First-principles data

Formula  Symmetry  System  Theory  Remark  Result  expt.
Ga2Ni6Sm3  Im-3m, no. 229  -  r²SCAN  4f levels left out  calculated band gap 0.0 eV  -
TaSc2N3(102) surface  Pnma, no. 62  -  r²SCAN  -  E_surf 1.8 J/m^2  -
RuGaO4  P21/c, no. 14  -  r²SCAN  -  average volume per atom 10 Å³/atom  -
SnHf3O8(001) surface  P2, no. 3  against: SiC  HSE06, as a correction to r2SCAN  -  HSE06 ionisation potential (IP) 8.34 eV; E_vac − EC (HSE06) 2.82 eV  -
Cr2TeO6(211) surface  P42/mnm, no. 136  -  r2SCAN+U  -  E_surf 1.5 J/m^2  -
CsTbZnSe3  Cmcm  -  G0W0@r2SCAN  4f levels left out  bandgap calculated with G0W0 3.79 eV  -
MnCa7Sr24O32  R3m, no. 160  -  PBE0  -  calculated band gap 5.1 eV  -
delta-SnCsI3(011) surface  -  -  r2SCAN+rVV10  -  E_surf 0.2 J/m^2  -
CaAs2O6  P-31m, no. 162  -  HSE  -  E_form -1.8 eV/atom  -
AuMgGd(11-21) surface  P-62m, no. 189  -  r²SCAN  -  E_surf 1.0 J/m^2  -
PtLaSr  Pnma, no. 62  -  r2SCAN+rVV10  -  G 16 GPa; Young's modulus 43 GPa  -
Ga3Ni4Ti  Im-3m, no. 229  -  r²SCAN  -  E_form -0.4 eV/atom  -
spinel Ga2CdO4  Fd-3m, no. 227  -  HSE  -  average volume per atom 11 Å³/atom  -
Ti2ZnGa3  Cmmm  (131) surface  r²SCAN  on (131), O next to Ga and Ti, H to Ti  dissociative chemisorption energy of H2O with fragments on neighbouring sites at the r²SCAN level -1.58 eV  -
PtNi4La  F-43m, no. 216  -  r²SCAN  -  G 40 GPa; Young's modulus 111 GPa  -
YIrGe  Pnma  -  r²SCAN  -  E_form -1.0 eV/atom  -
HgLiI3(021) surface  Cmc21, no. 36  -  r2SCAN+rVV10  -  E_surf 0.2 J/m^2  -
ordered TiGe0.25Si0.75  P21/m, no. 11  Cu at infinite dilution  r²SCAN  -  E_sol(Cu) 0.88 eV; enthalpy of solution of Cu at saturation 1.00 eV; lattice volume change per dissolved copper atom 0.8 Å³; solution enthalpy difference (at saturation minus from the element) 0.12 eV  -
Sr3Ge2O7  I4/mmm, no. 139  -  HSE  -  total magnetic moment per atom 0.0 μ_B/atom  -
Sr2YTaO6  I4/m  -  an optimally tuned hybrid (PBE-based)  -  tuned percentage of short-range HF exchange 26.1 %; spread of the Wannier function used for tuning 1.27 Å²  -
hcp Y  P63/mmc  (0001) surface  r²SCAN  -  E_vac − EF 3.3 eV  Y (hcp, P63/mmc): work function = 3.1 eV (polycrystal)
Ni4Y3As4  Immm, no. 71  -  r²SCAN  -  elongation of the Wulff shape 1.19; degree of flatness of the equilibrium particle shape 1.12; fraction of the Wulff shape covered by the predominant {hkl} family 24 %; average surface energy of the equilibrium crystal shape 1.192 J/m^2; ΔEf (5 nm particle) -0.864 eV/atom; equilibrium morphology sphericity 0.94  -
ZnBa2Se3  Pnma, no. 62  -  HSE  -  calculated min. direct gap 2.62 eV; calculated band-gap energy (incl. SOC) 2.48 eV  -
TaGe(112) surface  Cmcm, no. 63  -  r²SCAN  -  E_vac − EF 4.5 eV  -
GaZr3  P42/n, no. 86  -  r²SCAN  -  mass density 6.67 g cm⁻³; energy relative to competing phases 32 meV per atom; energy of cohesion 5.34 eV/atom; D(EF) 1.07 per eV per atom  -
InYSe2  R-3m, no. 166  -  r²SCAN  -  E_form -1.5 eV/atom  -
Al3CuMn2(151) surface  Cmmm, no. 65  -  r²SCAN  -  E_surf 1.7 J/m^2  -
DyBr2Cl  C2/m  -  r2SCAN+rVV10  4f levels left out  calculated min. direct gap 4.37 eV; calculated band-gap energy (incl. SOC) 4.28 eV  -
Bi2SiO5  Cmc21, no. 36  wavelength: 589  HSE06 with independent particles, at long wavelengths  -  static refractive index (HSE06, independent-particle approximation) 2.07; static birefringence Δn (HSE06, IPA) 0.064  -
ThNa2Se3  C2/m, no. 12  -  HSE  -  calculated min. direct gap 3.20 eV; calculated band-gap energy (incl. SOC) 3.11 eV  -
Zr4BeN2  Cmcm  -  HSE  -  calculated band gap 0.0 eV  -
CaMgO2  Pnma  -  HSE  -  calculated band gap 5.0 eV  -